| Formula | Symmetry | Theory | Elastic stiffness constant C44 [GPa] | Poisson's ratio ν_H in the Hill approximation | Polycrystalline longitudinal sound velocity [km s⁻¹] | S-wave velocity of the polycrystalline material [km s⁻¹] | θ_D^el [K] |
|---|---|---|---|---|---|---|---|
| YCuP | I41md | MACE-MPA-0 (machine-learned potential) | 63.87 | 0.251 | 5.792 | 3.338 | 422.9 |